Relaxed structures from a DFT study of SiMe2(NMe2)2 adsorbed on fluorinated bixbyite In2O3(111), with 3.4 bridging F per nm²

They can include metastable forms and reference structures, such as a clean host or a free molecule. Learned potentials proposed many of the starting structures, and made any amorphous part.

A slab (C6F12H18In48N2O66Si), relaxed in r2SCAN+rVV10 with the first 43 atoms held:
153
Lattice="14.3236 0 0 -7.1618 12.4046 0 0 0 30" pbc="T T F"
F 4.151 0.143 5.001
F 12.12 3.526 5
F 5.206 8.733 5
F -0.077 6.39 5.285
F 1.662 9.144 5.285
F -1.592 9.274 5.285
O 3.451 6.006 5.653
O -3.689 6.41 5.653
O 0.231 12.391 5.653
O 8.844 3.03 5.839
O 5.36 3.228 5.839
O 7.274 6.145 5.839
O 10.521 0.148 5.889
O 2.026 3.216 5.889
O 8.93 9.039 5.889
In -1.907 5.341 6.19
In 3.485 8.084 6.189
In -1.586 11.382 6.19
In 3.672 1.929 6.34
In 7.034 1.99 6.258
In 10.812 2.217 6.339
In 9.079 5.097 6.258
In 5.365 5.315 6.258
In 6.994 8.256 6.339
In -0.003 8.269 6.433
In 1.715 5.209 6.535
In -3.512 8.311 6.535
In 1.789 11.287 6.535
In 0.351 2.24 6.654
In -5.401 10.977 6.654
In 5.042 11.591 6.654
O 1.878 0.639 6.799
O 12.827 1.309 6.797
O 6.772 10.455 6.797
O -0.246 4.362 7.107
O 3.502 10.012 7.106
O -3.265 10.432 7.107
O 5.278 0.785 7.202
O 11.001 4.179 7.202
O 5.2 7.438 7.201
O -1.668 7.31 7.318
O 1.661 7.307 7.317
O -0.001 10.191 7.318
O 7.315 2.248 8.324
O 5.476 4.963 8.333
O 8.729 5.233 8.34
O 10.548 1.833 8.528
O 3.488 2.367 8.52
O 7.468 8.212 8.567
O 1.937 4.884 8.709
O -3.912 8.269 8.722
O 1.958 11.628 8.711
O 0.298 2.035 8.829
O -5.571 11.149 8.815
O 5.258 11.645 8.828
In 2.065 0.88 9.127
In 12.544 1.35 9.123
In 6.883 10.186 9.143
In 5.43 1.308 9.201
In 10.491 4.04 9.202
In 5.59 7.075 9.204
In 0.002 4.163 9.334
In -3.57 10.346 9.268
In 3.568 10.33 9.303
In 7.183 4.147 9.36
In 3.836 4.234 9.447
In 8.751 1.184 9.455
In 1.771 6.918 9.483
In -2.072 7.368 9.507
In 0.245 10.465 9.488
In 8.926 6.987 9.56
O 1.891 9.021 9.787
O -1.625 9.513 9.811
O 3.908 0.004 9.89
O -1.921 3.381 9.907
O -0.298 6.255 9.851
O 5.181 9.043 9.93
O 6.867 0.038 10.118
O 3.781 6.434 10.112
O 10.807 5.896 10.164
O 5.623 3.063 10.374
O 8.886 3.293 10.364
O 7.039 6.066 10.398
O 12.638 0.934 11.269
O 1.653 0.976 11.264
O 7.154 10.479 11.291
O -3.969 10.288 11.369
O 9.1 0.813 11.468
O 0.282 3.937 11.523
O 3.357 4.087 11.451
O 3.62 10.653 11.509
O 9.121 7.452 11.657
O 1.535 6.961 11.815
O -1.958 7.574 11.818
O 0.334 10.171 11.831
In -1.675 2.997 12.047
In 2.102 9.089 11.963
In -1.934 9.642 12.008
In 14.317 0 12.135
In -0.336 6.085 12.126
In 5.359 9.399 12.095
In -3.673 12.361 12.051
In 3.528 6.058 12.289
In 0.13 12.355 12.302
In 10.825 0.16 12.44
In 1.913 2.909 12.388
In 8.925 2.878 12.428
In 5.242 3.161 12.447
In 10.674 6.182 12.398
In 8.747 9.369 12.429
In 7.277 6.289 12.477
O -1.992 4.934 12.714
O -1.825 11.588 12.74
O 8.889 4.965 12.842
O 3.792 8.138 12.771
O 7.021 2.057 12.881
O 5.467 5.238 12.89
O 3.669 1.838 12.982
O 10.887 2.227 13.008
O 6.932 8.323 13.012
F 0.035 1.851 13.307
F -5.578 11.475 13.31
F 5.49 11.508 13.321
F -3.868 9.008 13.627
F 1.944 11.87 13.643
F 2.229 4.67 13.659
H -0.248 8.956 13.944
H -1.933 8.427 14.28
N -0.447 6.927 14.518
H 1.605 7.438 14.459
C -0.889 8.333 14.58
H 10.728 3.947 14.656
H -0.024 4.084 14.655
H -1.593 3.379 15.033
N -3.275 6.037 14.967
C 0.917 6.881 15.102
H 9.313 4.859 15.186
H 1.285 5.86 15.16
C 10.387 4.745 15.312
H 9.319 7.189 15.312
C -0.865 4.123 15.351
Si -1.548 5.85 15.45
H -3.514 8.052 15.639
H -0.794 8.733 15.597
C -3.999 7.085 15.726
H 0.933 7.348 16.092
H -0.483 3.814 16.327
H 10.587 4.467 16.357
H 10.229 6.812 16.783
C -1.45 6.39 17.242
H -1.683 7.441 17.415
H -0.452 6.194 17.639
H -2.148 5.801 17.843

A slab (C6F12H18In48N2O66Si), relaxed in r2SCAN+rVV10 with the first 43 atoms held:
153
Lattice="14.3236 0 0 -7.1618 12.4046 0 0 0 30" pbc="T T F"
F 4.151 0.143 5.001
F 12.12 3.526 5
F 5.206 8.733 5
F -0.077 6.39 5.285
F 1.662 9.144 5.285
F -1.592 9.274 5.285
O 3.451 6.006 5.653
O -3.689 6.41 5.653
O 0.231 12.391 5.653
O 8.844 3.03 5.839
O 5.36 3.228 5.839
O 7.274 6.145 5.839
O 10.521 0.148 5.889
O 2.026 3.216 5.889
O 8.93 9.039 5.889
In -1.907 5.341 6.19
In 3.485 8.084 6.189
In -1.586 11.382 6.19
In 3.672 1.929 6.34
In 7.034 1.99 6.258
In 10.812 2.217 6.339
In 9.079 5.097 6.258
In 5.365 5.315 6.258
In 6.994 8.256 6.339
In -0.003 8.269 6.433
In 1.715 5.209 6.535
In -3.512 8.311 6.535
In 1.789 11.287 6.535
In 0.351 2.24 6.654
In -5.401 10.977 6.654
In 5.042 11.591 6.654
O 1.878 0.639 6.799
O 12.827 1.309 6.797
O 6.772 10.455 6.797
O -0.246 4.362 7.107
O 3.502 10.012 7.106
O -3.265 10.432 7.107
O 5.278 0.785 7.202
O 11.001 4.179 7.202
O 5.2 7.438 7.201
O -1.668 7.31 7.318
O 1.661 7.307 7.317
O -0.001 10.191 7.318
O 7.322 2.245 8.326
O 5.486 4.964 8.332
O 8.734 5.233 8.34
O 10.545 1.835 8.528
O 3.489 2.366 8.514
O 7.467 8.217 8.565
O 1.933 4.885 8.708
O -3.908 8.273 8.718
O 1.953 11.624 8.714
O 0.299 2.034 8.828
O -5.572 11.149 8.814
O 5.25 11.644 8.826
In 2.065 0.879 9.122
In 12.542 1.347 9.115
In 6.877 10.191 9.137
In 5.434 1.306 9.2
In 10.497 4.047 9.205
In 5.593 7.077 9.203
In 0.003 4.16 9.333
In -3.565 10.347 9.265
In 3.559 10.326 9.308
In 7.19 4.145 9.364
In 3.84 4.234 9.428
In 8.754 1.182 9.46
In 1.762 6.915 9.49
In -2.063 7.371 9.509
In 0.239 10.459 9.496
In 8.928 6.993 9.55
O 1.877 9.017 9.799
O -1.627 9.498 9.835
O 3.907 0.008 9.883
O -1.915 3.376 9.895
O -0.304 6.247 9.862
O 5.178 9.045 9.926
O 6.863 0.028 10.122
O 3.78 6.438 10.101
O 10.813 5.917 10.157
O 5.632 3.059 10.37
O 8.897 3.303 10.376
O 7.046 6.067 10.394
O 12.63 0.926 11.262
O 1.647 0.979 11.262
O 7.138 10.493 11.284
O 3.362 4.08 11.421
O -3.977 10.295 11.352
O 9.091 0.811 11.471
O 0.288 3.928 11.538
O 3.604 10.648 11.514
O 9.117 7.464 11.646
O 1.527 6.938 11.827
O -1.92 7.573 11.909
O 0.32 10.162 11.866
In -1.693 2.973 12.034
In 2.082 9.071 11.98
In -1.95 9.642 12.043
In -3.679 12.364 12.041
In 14.308 0.012 12.141
In -0.337 6.032 12.15
In 5.345 9.402 12.09
In 3.549 6.058 12.272
In 0.124 12.354 12.31
In 10.81 0.151 12.448
In 1.929 2.909 12.372
In 8.931 2.886 12.444
In 5.245 3.162 12.441
In 10.671 6.211 12.393
In 8.719 9.386 12.395
In 7.285 6.289 12.474
O -2.041 4.904 12.64
O -1.838 11.602 12.738
O 3.788 8.135 12.768
O 7.022 2.061 12.884
O 8.896 4.974 12.886
O 5.481 5.236 12.873
O 3.669 1.839 12.979
O 10.88 2.21 13.018
O 6.923 8.325 12.996
F 0.019 1.869 13.317
F -5.593 11.488 13.306
F 5.483 11.509 13.322
F -3.903 9.093 13.599
F 2.407 4.678 13.663
F 1.932 11.877 13.656
H -0.931 9.056 14.212
H 11.377 4.277 14.623
H 0.914 7.96 14.591
N -0.318 6.217 14.655
H 1.776 6.413 14.706
H -0.998 4.213 14.823
H 0.765 4.412 14.803
N -3.323 6.365 14.861
C 0.907 6.97 15.046
H 9.741 4.702 15.088
H 8.958 6.857 15.076
C -1.497 8.851 15.127
H -2.423 9.42 15.095
C -0.171 4.825 15.167
C 10.792 4.938 15.251
Si -1.74 7.028 15.406
H -4.271 8.193 15.435
C 9.912 7.123 15.54
H -0.878 9.242 15.939
H 0.985 7.091 16.133
H -0.143 4.81 16.262
H 11.029 4.775 16.307
H 9.852 6.847 16.598
C -1.663 6.775 17.261
H -1.879 5.764 17.603
H -0.678 7.051 17.645
H -2.382 7.447 17.736

A slab (C6F12H18In48N2O66Si), relaxed in r2SCAN+rVV10 with the first 43 atoms held:
153
Lattice="14.3236 0 0 -7.1618 12.4046 0 0 0 30" pbc="T T F"
F 4.151 0.143 5.001
F 12.12 3.526 5
F 5.206 8.733 5
F -0.077 6.39 5.285
F 1.662 9.144 5.285
F -1.592 9.274 5.285
O 3.451 6.006 5.653
O -3.689 6.41 5.653
O 0.231 12.391 5.653
O 8.844 3.03 5.839
O 5.36 3.228 5.839
O 7.274 6.145 5.839
O 10.521 0.148 5.889
O 2.026 3.216 5.889
O 8.93 9.039 5.889
In -1.907 5.341 6.19
In 3.485 8.084 6.189
In -1.586 11.382 6.19
In 3.672 1.929 6.34
In 7.034 1.99 6.258
In 10.812 2.217 6.339
In 9.079 5.097 6.258
In 5.365 5.315 6.258
In 6.994 8.256 6.339
In -0.003 8.269 6.433
In 1.715 5.209 6.535
In -3.512 8.311 6.535
In 1.789 11.287 6.535
In 0.351 2.24 6.654
In -5.401 10.977 6.654
In 5.042 11.591 6.654
O 1.878 0.639 6.799
O 12.827 1.309 6.797
O 6.772 10.455 6.797
O -0.246 4.362 7.107
O 3.502 10.012 7.106
O -3.265 10.432 7.107
O 5.278 0.785 7.202
O 11.001 4.179 7.202
O 5.2 7.438 7.201
O -1.668 7.31 7.318
O 1.661 7.307 7.317
O -0.001 10.191 7.318
O 7.282 2.263 8.333
O 5.422 4.944 8.34
O 8.716 5.212 8.324
O 10.525 1.839 8.52
O 7.458 8.22 8.528
O 3.473 2.362 8.568
O 1.952 4.883 8.721
O -3.891 8.287 8.711
O 1.959 11.641 8.709
O 0.286 2.007 8.815
O -5.557 11.137 8.828
O 5.246 11.647 8.828
In 2.056 0.869 9.143
In 12.524 1.35 9.127
In 6.878 10.19 9.122
In 5.397 1.305 9.205
In 10.471 4.05 9.201
In 5.575 7.067 9.201
In -0.019 4.142 9.267
In -3.573 10.33 9.304
In 3.551 10.327 9.333
In 8.734 1.206 9.447
In 7.136 4.149 9.36
In 1.812 6.927 9.507
In 8.918 6.988 9.455
In -2.027 7.386 9.489
In 0.281 10.481 9.483
In 3.805 4.238 9.56
O -0.268 6.242 9.812
O -1.601 9.533 9.787
O 12.361 3.384 9.889
O 1.889 9.021 9.851
O 5.189 9.052 9.906
O -3.265 12.372 9.931
O 6.857 0.06 10.112
O 10.853 5.929 10.118
O 3.809 6.413 10.163
O 5.545 3.065 10.399
O 8.854 3.339 10.375
O 7.025 6.051 10.363
O 12.647 0.945 11.264
O 1.668 0.957 11.291
O 7.192 10.48 11.269
O 0.232 3.822 11.367
O 9.101 0.865 11.451
O 9.066 7.476 11.468
O -3.879 10.215 11.51
O 3.607 10.682 11.523
O 3.304 4.176 11.658
O 1.578 6.924 11.818
O -1.818 7.61 11.832
O 0.362 10.256 11.815
In -1.712 3.045 12.05
In -0.223 5.907 12.01
In 5.4 9.458 12.046
In -1.765 9.681 11.964
In 2.056 9.073 12.125
In -3.662 12.348 12.095
In 7.161 12.4 12.135
In 7.309 0.028 12.29
In -3.606 6.341 12.302
In 10.843 0.204 12.388
In 1.831 2.892 12.429
In 8.96 2.96 12.447
In 3.63 6.156 12.398
In 7.365 6.292 12.427
In 8.768 9.296 12.44
In 5.234 3.16 12.478
O -1.965 5.031 12.74
O 3.881 8.216 12.714
O 5.576 5.218 12.843
O -1.787 11.621 12.772
O 7.049 2.118 12.89
O 9.028 5.053 12.88
O 3.644 1.845 13.012
O 10.893 2.26 12.982
O 6.947 8.316 13.008
F 0.011 1.838 13.311
F -5.553 11.406 13.321
F 5.536 11.511 13.307
F 1.28 4.558 13.622
F -4.095 8.155 13.643
F 1.999 12.003 13.66
H -0.477 7.715 13.944
H 0.823 6.52 14.283
N 1.38 8.557 14.519
H -0.09 10.077 14.46
C 0.383 7.472 14.581
H 5.534 7.326 14.656
H 3.629 10.344 14.655
N 3.566 6.554 14.964
H 5.025 9.341 15.037
C 0.738 9.762 15.101
H 5.457 5.643 15.183
H 1.437 10.592 15.156
H 3.436 4.479 15.305
C 5.015 6.629 15.31
Si 2.863 8.142 15.45
C 4.015 9.599 15.352
H 1.942 5.336 15.634
H -0.013 7.356 15.598
C 3.022 5.401 15.721
H 0.328 9.545 16.093
H 4.088 10.085 16.328
H 5.154 6.94 16.356
H 3.305 5.453 16.778
C 2.346 7.952 17.242
H 1.554 7.223 17.413
H 2.015 8.914 17.639
H 3.206 7.644 17.843

A slab (C6F12H18In48N2O66Si), relaxed in r2SCAN+rVV10 with the first 43 atoms held:
153
Lattice="14.3236 0 0 -7.1618 12.4046 0 0 0 30" pbc="T T F"
F 4.151 0.143 5.001
F 12.12 3.526 5
F 5.206 8.733 5
F -0.077 6.39 5.285
F 1.662 9.144 5.285
F -1.592 9.274 5.285
O 3.451 6.006 5.653
O -3.689 6.41 5.653
O 0.231 12.391 5.653
O 8.844 3.03 5.839
O 5.36 3.228 5.839
O 7.274 6.145 5.839
O 10.521 0.148 5.889
O 2.026 3.216 5.889
O 8.93 9.039 5.889
In -1.907 5.341 6.19
In 3.485 8.084 6.189
In -1.586 11.382 6.19
In 3.672 1.929 6.34
In 7.034 1.99 6.258
In 10.812 2.217 6.339
In 9.079 5.097 6.258
In 5.365 5.315 6.258
In 6.994 8.256 6.339
In -0.003 8.269 6.433
In 1.715 5.209 6.535
In -3.512 8.311 6.535
In 1.789 11.287 6.535
In 0.351 2.24 6.654
In -5.401 10.977 6.654
In 5.042 11.591 6.654
O 1.878 0.639 6.799
O 12.827 1.309 6.797
O 6.772 10.455 6.797
O -0.246 4.362 7.107
O 3.502 10.012 7.106
O -3.265 10.432 7.107
O 5.278 0.785 7.202
O 11.001 4.179 7.202
O 5.2 7.438 7.201
O -1.668 7.31 7.318
O 1.661 7.307 7.317
O -0.001 10.191 7.318
O 7.314 2.24 8.329
O 5.448 4.942 8.325
O 8.705 5.201 8.323
O 10.555 1.841 8.537
O 3.482 2.336 8.531
O 7.445 8.218 8.532
O 1.925 4.871 8.712
O -3.905 8.284 8.708
O 1.972 11.645 8.707
O 0.297 2.038 8.842
O -5.562 11.135 8.832
O 5.264 11.651 8.834
In 2.059 0.867 9.144
In 12.548 1.355 9.146
In 6.88 10.184 9.147
In 5.422 1.283 9.207
In 10.486 4.041 9.2
In 5.562 7.064 9.203
In -3.579 10.325 9.303
In 3.577 10.335 9.304
In 7.156 4.13 9.366
In -0.006 4.167 9.356
In 3.819 4.214 9.45
In 8.896 6.98 9.449
In 8.758 1.201 9.466
In 1.757 6.91 9.489
In -2.05 7.375 9.487
In 0.277 10.486 9.465
O 1.899 9.023 9.775
O -1.599 9.535 9.775
O -1.929 3.394 9.922
O -0.298 6.247 9.866
O 5.182 9.039 9.929
O -3.257 12.366 9.922
O 6.88 0.043 10.129
O 10.81 5.924 10.099
O 3.763 6.419 10.111
O 5.599 3.037 10.378
O 8.883 3.322 10.382
O 6.99 6.03 10.375
O 1.666 0.951 11.281
O 12.651 0.963 11.299
O 7.161 10.477 11.294
O 3.321 4.064 11.446
O 9.124 0.845 11.47
O 9.009 7.48 11.459
O -3.894 10.214 11.505
O 3.629 10.663 11.51
O 0.235 3.95 11.596
O 1.528 6.958 11.805
O -1.927 7.625 11.787
O 0.385 10.2 11.818
In 2.126 9.077 11.948
In -1.769 9.686 11.945
In -1.726 3.068 12.072
In 5.364 9.4 12.095
In -3.657 12.339 12.084
In -0.352 6.102 12.207
In 7.161 12.398 12.158
In 7.331 0.001 12.317
In 3.52 6.043 12.286
In 10.612 6.327 12.272
In 10.842 0.181 12.442
In 1.895 2.896 12.422
In 8.733 9.302 12.432
In 8.952 2.948 12.459
In 5.232 3.155 12.452
In 7.267 6.283 12.453
O -2.102 5.035 12.72
O 3.805 8.127 12.755
O -1.774 11.609 12.752
O 7.047 2.104 12.881
O 8.936 5.045 12.88
O 5.458 5.227 12.872
O 3.67 1.825 12.999
O 10.889 2.251 13.026
O 6.917 8.304 13.012
F 0.108 1.81 13.349
F -5.561 11.397 13.327
F 5.493 11.504 13.327
F 1.954 11.907 13.647
F 2.287 4.668 13.678
F -4.168 8.169 13.654
H -0.355 8.931 14.017
H 1.659 7.686 14.268
H -1.966 8.183 14.311
N -0.289 6.886 14.561
C -0.925 8.22 14.632
H -1.081 3.532 14.813
H 11.029 5.143 14.915
C 1.117 7.078 14.997
H 0.586 4.052 15.097
H 1.631 6.123 15.07
H -3.36 6.841 15.399
C -0.426 4.064 15.505
C -2.947 5.865 15.657
H -0.891 8.617 15.654
Si -1.096 5.77 15.79
H 1.152 7.597 15.959
H -0.424 3.493 16.436
H 10.949 5.573 16.619
N -0.647 6.29 17.366
H 1.09 5.107 17.453
H -2.285 7.584 17.607
C 0.568 5.867 18.034
C -1.359 7.308 18.111
H 1.263 6.704 18.188
H -0.757 8.22 18.237
H 0.342 5.444 19.021
H -1.618 6.947 19.115
